Computed values

According to r²SCAN+rVV10, NbMoS$_{4}$ (P2/m, no. 10) (remark: doubtful: it includes the strain energy of another functional's geometry) has a formation enthalpy of -0.99 eV/atom.